Computed values

HSE gives HfPb4Ba2O8 (space group I4/mmm, tetragonal) (at 9 GPa) a calculated direct gap Eg,dir of 1.685 eV.